DFT results

Within PBEsol, NbRuN2Br2 [#187] is found to have a ΔEf of 0.0 eV/atom.